DFT results

formula, case, theory, remark, "binding energy of the W 4f7/2 photoemission line (zero at the Fermi level, calibrated using one measured line) [eV]", XPS chemical shift of W 4f7/2 from the substrate component [eV]
bare W(110), "surface W atom (bonded to 10 W, and to W of the adsorbate; level with the adsorbate-free surface's top heavy atom; one of 2 alike) beside the adsorbed product of the step WF4* → WF3* + F* (earlier: WF6 dissociates at its bond to F, then the fragment gives F to the face), coverage 0.88 per nm²", PBEsol ΔSCF on r2SCAN+rVV10 geometries, "its lab check passed, but had no case like this; the product may have lower forms", 31.01, -0.38